DFT results

Within AM05, LiAg₂Ge [No. 225] is found to have a near-Fermi-level density of states (DOS, window half-width ≈ 0.2 eV) of 0.242 states/eV per atom and a mean Fermi velocity ⟨vF⟩ of 10.48 10⁵ m/s.
Within GGA-PBEsol, BaSe2S [P-421m] (-2% uniaxial strain along [100]) is found to have an atomic volume of 26 Å³ per atom.
Within r2SCAN+D3(BJ), Ga2MoWO8F2 [P-4m2] (+1.6% uniaxial strain along [100]) is found to have a ΔE vs. the undeformed cell of 1.989 meV atom⁻¹ and a uniaxial tensile stress (negative in compression) of 3.064 GPa.
CaZrN₂ [No. 166] (under 3 GPa pressure) was studied in GGA-PBEsol (remark: without LO-TO splitting), where its ω_max(Γ) equals 614 cm-1.